rhombohedral elemental antimony in R-3m, no. 166, +2% biaxial strain in (0001), no Poisson relaxation / LDA (remark: doubtful) / N(E) within ~0.2 eV of EF 0.057 states/eV per atom
cubic Er3TlC in Pm-3m, no. 221, constrained to the Sc3TlC lattice / PBEsol / N(E) within ~0.2 eV of EF 2.804 states/eV per atom / spin polarization near EF -80.63 % / maximum site-projected spin moment 2.667 μB
orthorhombic TaOTe in Pmn21, no. 31, pressure: 7.5 GPa / PBEsol / N(E) within ~0.2 eV of EF 0.569 states/eV per atom
VNi3Te8, 2D slab, biaxial strain ε∥ = +2.25% / LDA / N(E) within ~0.2 eV of EF 0.704 states/eV per atom / spin polarization near EF 13.13 % / maximum site-projected spin moment 0.942 μB
VSnSe3S, 2D slab, biaxial strain ε∥ = -0.8% / RPBE / N(E) within ~0.2 eV of EF 0.448 states/eV per atom / spin polarization near EF 59.60 % / maximum site-projected spin moment 1.013 μB
WP in P-6m2 / rVV10 / N(E) within ~0.2 eV of EF 0.418 states/eV per atom / mean Fermi speed 6.326 10⁵ m/s
cubic Li3Ge in Fm-3m, no. 225 / PBEsol (remark: doubtful) / N(E) within ~0.2 eV of EF 0.327 states/eV per atom
orthorhombic ZrTa2NbN4 in Cmmm, no. 65, pressure: 3 GPa / PBEsol / N(E) within ~0.2 eV of EF 0.384 states/eV per atom